The etch step *Hf + *OH + HF(g) + H2O(g) → *Hf-F + H2O(g) + H2O(g) (HF turning OH into H2O, with H2O as the proton's relay) on hydroxylated m-HfO2(001) (7.6 bridging OH nm⁻²) (cell area 1.06 nm²) was studied in transition-state theory on ωB97M-V//r²SCAN+rVV10 (remark: not checked against measurements; a lower path may exist; the barrier may be largely the molecule's release from another site; the products lie above the transition state), where its log10 of the rate constant of crossing the barrier in s⁻¹ (from the adsorbed state, 25 °C) equals 10.7, its log10 of the rate constant of crossing the barrier in s⁻¹ (from the adsorbed state, 250 °C) equals 11.8 and its log10 of the rate constant of crossing the barrier in s⁻¹ (from the adsorbed state, 600 °C) equals 12.3. The reaction PH3(g) → PH2* + H* (dissociative adsorption) at the two atoms of one dimer (bare Ge and bare Ge) on clean Ge-terminated Si(001)-(2×1) (surface supercell of 2.36 nm²) was studied in transition-state theory on HSE06-D3(BJ)//r²SCAN+rVV10 (remark: r2SCAN+rVV10 missed its lab check on barriers), where its log10 of the rate constant of crossing the barrier in s⁻¹ (from the adsorbed state, 800 °C) equals 8.0 and its log10 of the rate constant of crossing the barrier in s⁻¹ (from the adsorbed state, 1000 °C) equals 8.7. Within transition-state theory on rev-vdW-DF2//r²SCAN+rVV10, the reaction O-H* + O-HfBr3* → (O)2HfBr2* + HBr (later ligand exchange; following O-H* + HfBr4 → O-HfBr3* + HBr; the grafted Hf is bonded to one O and one OH of the surface) on amorphous SiO2 surface with an OH density of 4.1 nm⁻² (surface supercell of 1.45 nm²) (remark: r2SCAN+rVV10 missed its lab check on barriers; one patch of a glass that a learned potential made; the products lie above the transition state) is found to have a log10 of the rate constant of crossing the barrier in s⁻¹ (100 °C) of 7.1, a log10 of the rate constant of crossing the barrier in s⁻¹ (200 °C) of 8.4, a log10 of the rate constant of crossing the barrier in s⁻¹ (300 °C) of 9.2 and a log10 of the rate constant of crossing the barrier in s⁻¹ (400 °C) of 9.8. The etch step (*Si)GeH2Cl + HF(g) + H2O(g) → *SiH + GeH2ClF(g) + H2O(g) (HF breaking the last Ge-Si back bond, with H2O as the proton's relay) on Si(111), with one H on each top Si atom (1.15 nm² cell) was studied in transition-state theory on RPBE//r²SCAN+rVV10 (remark: r2SCAN+rVV10 missed its lab check on barriers), where its log10 of the rate constant of crossing the barrier in s⁻¹ (from the adsorbed state, 25 °C) equals -21.6 and its log10 of the rate constant of crossing the barrier in s⁻¹ (from the adsorbed state, 250 °C) equals -7.7. Within transition-state theory on r²SCAN+rVV10, the etch step (*N)2(*NH)SiF + HF(g) + H2O(g) → (*N)(*NH)SiF2 + *NH + H2O(g) (HF breaking the Si-N back bond (to *N), with H2O as the proton's relay) on β-phase Si3N4(0001) with mixed surface termination, 6.0 OH plus 6.0 NH per nm² (cell area 1.50 nm²) (remark: this method missed its lab check on barriers; the surface is metastable, as it has a lower form) is found to have a log10 of the rate constant of crossing the barrier in s⁻¹ (from the adsorbed state, 25 °C) of -8.3, a log10 of the rate constant of crossing the barrier in s⁻¹ (from the adsorbed state, 250 °C) of 0.1 and a log10 of the rate constant of crossing the barrier in s⁻¹ (from the adsorbed state, 600 °C) of 4.4. Within transition-state theory on rev-vdW-DF2//r²SCAN+rVV10, the etch step (*Ge)3GeH + H2O(g) + H2O(g) → (*Ge)2GeH(OH) + *GeH + H2O(g) (H2O breaking the Ge-Ge back bond, with a second H2O as the proton's relay) on H-covered Ge(111) with one adatom bound to each topmost Ge (in-plane cell area of 1.25 nm²) (remark: r2SCAN+rVV10 missed its lab check on barriers) is found to have a log10 of the rate constant of crossing the barrier in s⁻¹ (from the adsorbed state, 25 °C) of -28.6, a log10 of the rate constant of crossing the barrier in s⁻¹ (from the adsorbed state, 250 °C) of -12.3 and a log10 of the rate constant of crossing the barrier in s⁻¹ (from the adsorbed state, 600 °C) of -3.6. Within transition-state theory on r²SCAN+rVV10, the reaction O-AlMe2* + H2O → O-AlMe(OH)* + CH4 (co-reactant's ligand exchange; following O-H* + AlMe3 → O-AlMe2* + CH4; the grafted Al is bonded to one O and one OH of the surface) on hydroxyl-terminated α-Al2O3(0001), 15.3 bridging OH per nm² (surface supercell of 1.37 nm²) (remark: this method missed its lab check on barriers) is found to have a log10 of the rate constant of crossing the barrier in s⁻¹ (from the adsorbed state, 300 °C) of 7.9 and a log10 of the rate constant of crossing the barrier in s⁻¹ (from the adsorbed state, 400 °C) of 8.5. Within transition-state theory on r²SCAN+rVV10, the reaction N-H* + Sn(NMe2)4 → N-Sn(NMe2)3* + HNMe2 (first ligand exchange) on AlN(10-10) with Al-NH2 and N-H surface groups, one on each top Al and N atom (surface supercell of 0.93 nm²) (remark: this method missed its lab check on barriers; a higher saddle may lie on the way; a lower path may exist; crowded by its periodic images) is found to have a log10 of the rate constant of crossing the barrier in s⁻¹ (from the adsorbed state, 100 °C) of 3.5, a log10 of the rate constant of crossing the barrier in s⁻¹ (from the adsorbed state, 200 °C) of 5.5, a log10 of the rate constant of crossing the barrier in s⁻¹ (from the adsorbed state, 300 °C) of 6.7 and a log10 of the rate constant of crossing the barrier in s⁻¹ (from the adsorbed state, 400 °C) of 7.6. The reaction H* + H* → H2(g) (recombinative desorption) at two neighbouring top atoms (Ga-H and Ga-H) on H-covered (0001) surface of GaN (fractional H surface coverage 0.75, slab supercell with 1.05 nm² surface area per side) was studied in transition-state theory on RPBE//r²SCAN+rVV10 (remark: r2SCAN+rVV10 missed its lab check on barriers), where its log10 of the rate constant of crossing the barrier in s⁻¹ (700 °C) equals 2.4, its log10 of the rate constant of crossing the barrier in s⁻¹ (900 °C) equals 4.5 and its log10 of the rate constant of crossing the barrier in s⁻¹ (1100 °C) equals 6.0.